U2PuN3 [Immm] | r2SCAN meta-GGA | n(U 6d) per atom summed over filled states: 2.0 | centroid of the occupied U 6d PDOS (E_F = 0): -2.98 eV | n(U 5f) per atom summed over filled states: 2.7 | centroid of the occupied U 5f PDOS (E_F = 0): -0.95 eV | n(Pu 6d) per atom summed over filled states: 1.7 | centroid of the occupied Pu 6d PDOS (E_F = 0): -2.70 eV
C20H18N4O4 [P-1] | r2SCAN+rVV10 | n(N 2p) per atom summed over filled states: 3.4 | barycentre of the filled part of the N 2p band referenced to the valence band edge E_v: -4.63 eV
Ca4InO5 [I4/m] | r2SCAN meta-GGA | n(In 5s) per atom summed over filled states: 1.2 | centroid of the occupied In 5s PDOS (E_F = 0): -4.92 eV | n(In 5p) per atom summed over filled states: 0.9 | centroid of the occupied In 5p PDOS (E_F = 0): -5.10 eV | n(O 2p) per atom summed over filled states: 5.3 | centroid of the occupied O 2p PDOS (E_F = 0): -4.30 eV
Ag6TaNbTe8 [P-4m2, #115] | r2SCAN+rVV10 | n(Ag 4d) per atom summed over filled states: 9.8 | barycentre of the filled part of the Ag 4d band referenced to the valence band edge E_v: -4.43 eV | n(Ta 5d) per atom summed over filled states: 4.0 | barycentre of the filled part of the Ta 5d band referenced to the valence band edge E_v: -2.50 eV | n(Nb 4d) per atom summed over filled states: 4.3 | barycentre of the filled part of the Nb 4d band referenced to the valence band edge E_v: -2.43 eV
Ba(PF6)2 [P1, #1] | r2SCAN+rVV10 | n(Ba 5p) per atom summed over filled states: 6.0 | barycentre of the filled part of the Ba 5p band referenced to the valence band edge E_v: -8.73 eV | n(P 3p) per atom summed over filled states: 0.8 | barycentre of the filled part of the P 3p band referenced to the valence band edge E_v: -5.23 eV | n(F 2p) per atom summed over filled states: 5.6 | barycentre of the filled part of the F 2p band referenced to the valence band edge E_v: -2.18 eV
BaCr2P2 [I4/mmm, #139] | r2SCAN meta-GGA | n(Ba 5p) per atom summed over filled states: 6.0 | centroid of the occupied Ba 5p PDOS (E_F = 0): -13.73 eV | n(Cr 3d) per atom summed over filled states: 5.1 | centroid of the occupied Cr 3d PDOS (E_F = 0): -2.07 eV | n(P 3p) per atom summed over filled states: 4.2 | centroid of the occupied P 3p PDOS (E_F = 0): -3.31 eV
C6H6BIO2 [P-1, #2] | r2SCAN+rVV10 | n(O 2p) per atom summed over filled states: 4.9 | barycentre of the filled part of the O 2p band referenced to the valence band edge E_v: -4.85 eV | n(I 5p) per atom summed over filled states: 5.0 | barycentre of the filled part of the I 5p band referenced to the valence band edge E_v: -1.41 eV
C36H29N3O8 [P1, #1] | r2SCAN+rVV10 | n(C 2p) per atom summed over filled states: 2.7 | barycentre of the filled part of the C 2p band referenced to the valence band edge E_v: -4.80 eV | n(H 1s) per atom summed over filled states: 0.7 | barycentre of the filled part of the H 1s band referenced to the valence band edge E_v: -5.15 eV | n(O 2p) per atom summed over filled states: 4.5 | barycentre of the filled part of the O 2p band referenced to the valence band edge E_v: -3.56 eV
VNi4Ga [C2/m, #12] | r2SCAN meta-GGA | n(Ga 4p) per atom summed over filled states: 2.7 | centroid of the occupied Ga 4p PDOS (E_F = 0): -4.12 eV
Ca4Al3Ge [Pmm2, #25] | r2SCAN meta-GGA | n(Al 3p) per atom summed over filled states: 2.9 | centroid of the occupied Al 3p PDOS (E_F = 0): -1.62 eV | n(Ge 4s) per atom summed over filled states: 1.5 | centroid of the occupied Ge 4s PDOS (E_F = 0): -8.28 eV | n(Ge 4p) per atom summed over filled states: 3.8 | centroid of the occupied Ge 4p PDOS (E_F = 0): -2.06 eV
Y4CuZn2Al [R-3m, #166] | r2SCAN meta-GGA | n(Al 3p) per atom summed over filled states: 2.6 | centroid of the occupied Al 3p PDOS (E_F = 0): -1.89 eV
KLiThBr6 [P-31c] | r2SCAN+rVV10 | n(K 3p) per atom summed over filled states: 6.0 | barycentre of the filled part of the K 3p band referenced to the valence band edge E_v: -11.45 eV | n(Th 6d) per atom summed over filled states: 2.1 | n(Th 5f) per atom summed over filled states: 0.6 | barycentre of the filled part of the Th 5f band referenced to the valence band edge E_v: -0.57 eV | n(Br 4p) per atom summed over filled states: 5.5
BaYCoMnO5 [P4mm, #99] | r2SCAN+U | n(Mn 3d) per atom summed over filled states: 5.0 | centroid of the occupied Mn 3d PDOS (E_F = 0): -4.09 eV | n(O 2p) per atom summed over filled states: 5.1 | centroid of the occupied O 2p PDOS (E_F = 0): -3.64 eV
Sr2Pd4AuAs3 [P-4m2, #115] | r2SCAN meta-GGA | n(As 4p) per atom summed over filled states: 3.9 | centroid of the occupied As 4p PDOS (E_F = 0): -3.55 eV
RhIrSb6 [C2/m, #12] | r2SCAN+rVV10 | n(Sb 5p) per atom summed over filled states: 3.2 | centroid of the occupied Sb 5p PDOS (E_F = 0): -3.70 eV
Ti2Fe5GaB2 [P4/mbm, #127] | r2SCAN meta-GGA | n(Ti 3d) per atom summed over filled states: 2.8 | centroid of the occupied Ti 3d PDOS (E_F = 0): -2.43 eV | n(Fe 3d) per atom summed over filled states: 6.9 | centroid of the occupied Fe 3d PDOS (E_F = 0): -2.49 eV | n(Ga 4s) per atom summed over filled states: 1.2 | centroid of the occupied Ga 4s PDOS (E_F = 0): -7.68 eV
Ba2La4Ti5O18 [R3m] | r2SCAN meta-GGA | n(Ba 5p) per atom summed over filled states: 5.9 | barycentre of the filled part of the Ba 5p band referenced to the valence band edge E_v: -9.73 eV | n(La 5d) per atom summed over filled states: 1.1 | barycentre of the filled part of the La 5d band referenced to the valence band edge E_v: -2.62 eV | n(La 4f) per atom summed over filled states: 0.2 | barycentre of the filled part of the La 4f band referenced to the valence band edge E_v: -1.65 eV
Sr2AgSb2 [C2/m, #12] | r2SCAN+rVV10 | n(Ag 4d) per atom summed over filled states: 9.9 | centroid of the occupied Ag 4d PDOS (E_F = 0): -5.71 eV | n(Sb 5s) per atom summed over filled states: 1.7 | centroid of the occupied Sb 5s PDOS (E_F = 0): -9.61 eV | n(Sb 5p) per atom summed over filled states: 4.5 | centroid of the occupied Sb 5p PDOS (E_F = 0): -2.56 eV
CrMn2Zn [P4/mmm, #123] | r2SCAN meta-GGA | n(Cr 3d) per atom summed over filled states: 5.1 | centroid of the occupied Cr 3d PDOS (E_F = 0): -2.75 eV | n(Mn 3d) per atom summed over filled states: 5.6 | centroid of the occupied Mn 3d PDOS (E_F = 0): -3.32 eV | n(Zn 3d) per atom summed over filled states: 9.9 | centroid of the occupied Zn 3d PDOS (E_F = 0): -7.60 eV
NbIr [P4/mmm] | r2SCAN meta-GGA | n(Nb 4d) per atom summed over filled states: 4.2 | centroid of the occupied Nb 4d PDOS (E_F = 0): -2.72 eV | n(Ir 5d) per atom summed over filled states: 7.9 | centroid of the occupied Ir 5d PDOS (E_F = 0): -3.22 eV
NiPd3Sb12 [R-3, #148] | r2SCAN+rVV10 | n(Ni 3d) per atom summed over filled states: 8.9 | centroid of the occupied Ni 3d PDOS (E_F = 0): -2.65 eV | n(Pd 4d) per atom summed over filled states: 9.2 | centroid of the occupied Pd 4d PDOS (E_F = 0): -4.20 eV | n(Sb 5s) per atom summed over filled states: 1.7 | centroid of the occupied Sb 5s PDOS (E_F = 0): -9.65 eV
PtP2O6F2 [P-3] | r2SCAN+rVV10 | n(F 2p) per atom summed over filled states: 5.5 | barycentre of the filled part of the F 2p band referenced to the valence band edge E_v: -5.27 eV
Ba2Ag2CuMgF14 [P-1] | r2SCAN+U | n(Ag 4d) per atom summed over filled states: 8.9 | barycentre of the filled part of the Ag 4d band referenced to the valence band edge E_v: -3.63 eV | n(Ba 5p) per atom summed over filled states: 6.0 | barycentre of the filled part of the Ba 5p band referenced to the valence band edge E_v: -9.33 eV | n(Cu 3d) per atom summed over filled states: 9.1 | barycentre of the filled part of the Cu 3d band referenced to the valence band edge E_v: -2.55 eV
Li2AlH5 [Cmcm, #63] | r2SCAN meta-GGA | n(Al 3p) per atom summed over filled states: 2.0 | barycentre of the filled part of the Al 3p band referenced to the valence band edge E_v: -3.32 eV | n(H 1s) per atom summed over filled states: 1.4 | barycentre of the filled part of the H 1s band referenced to the valence band edge E_v: -2.69 eV
La8PtAg2 [C2/m] | r2SCAN meta-GGA | n(La 5d) per atom summed over filled states: 2.3 | centroid of the occupied La 5d PDOS (E_F = 0): -1.26 eV | n(La 4f) per atom summed over filled states: 0.1 | centroid of the occupied La 4f PDOS (E_F = 0): -1.15 eV | n(Pt 5d) per atom summed over filled states: 8.9 | centroid of the occupied Pt 5d PDOS (E_F = 0): -3.52 eV
ScAlB4 [Cmmm, #65] | r2SCAN meta-GGA | n(Sc 3d) per atom summed over filled states: 1.8 | centroid of the occupied Sc 3d PDOS (E_F = 0): -3.53 eV | n(Al 3p) per atom summed over filled states: 1.6 | centroid of the occupied Al 3p PDOS (E_F = 0): -7.41 eV | n(B 2p) per atom summed over filled states: 2.7 | centroid of the occupied B 2p PDOS (E_F = 0): -5.14 eV
C3H7MnNO6 [Pna2_1, #33] | r2SCAN+U+rVV10 | n(N 2p) per atom summed over filled states: 4.2 | barycentre of the filled part of the N 2p band referenced to the valence band edge E_v: -8.27 eV | n(H 1s) per atom summed over filled states: 0.6 | barycentre of the filled part of the H 1s band referenced to the valence band edge E_v: -7.54 eV | n(Mn 3d) per atom summed over filled states: 5.2 | barycentre of the filled part of the Mn 3d band referenced to the valence band edge E_v: -2.02 eV
CoNiB2 [Amm2, #38] | r2SCAN meta-GGA | n(Co 3d) per atom summed over filled states: 7.8 | centroid of the occupied Co 3d PDOS (E_F = 0): -2.60 eV | n(Ni 3d) per atom summed over filled states: 8.7 | centroid of the occupied Ni 3d PDOS (E_F = 0): -3.10 eV | n(B 2p) per atom summed over filled states: 2.7 | centroid of the occupied B 2p PDOS (E_F = 0): -5.96 eV
C8H2Ni2O6 [R-3] | r2SCAN+rVV10 | n(Ni 3d) per atom summed over filled states: 8.2 | barycentre of the filled part of the Ni 3d band referenced to the valence band edge E_v: -2.40 eV | n(H 1s) per atom summed over filled states: 0.7 | barycentre of the filled part of the H 1s band referenced to the valence band edge E_v: -6.21 eV | n(C 2p) per atom summed over filled states: 2.3 | barycentre of the filled part of the C 2p band referenced to the valence band edge E_v: -5.66 eV
C21H14N2O3 [P-1, #2] | r2SCAN+rVV10 | n(N 2p) per atom summed over filled states: 3.2 | barycentre of the filled part of the N 2p band referenced to the valence band edge E_v: -4.53 eV
Sr3RhCu [P2_1/m, #11] | r2SCAN meta-GGA | n(Rh 4d) per atom summed over filled states: 9.1 | centroid of the occupied Rh 4d PDOS (E_F = 0): -1.52 eV | n(Cu 3d) per atom summed over filled states: 9.9 | centroid of the occupied Cu 3d PDOS (E_F = 0): -2.72 eV
CsRbAuH3 [P63/mmc] | r2SCAN meta-GGA | n(Cs 5p) per atom summed over filled states: 6.0 | barycentre of the filled part of the Cs 5p band referenced to the valence band edge E_v: -8.61 eV | n(Rb 4p) per atom summed over filled states: 6.0 | barycentre of the filled part of the Rb 4p band referenced to the valence band edge E_v: -11.49 eV | n(Au 5d) per atom summed over filled states: 9.8 | barycentre of the filled part of the Au 5d band referenced to the valence band edge E_v: -3.18 eV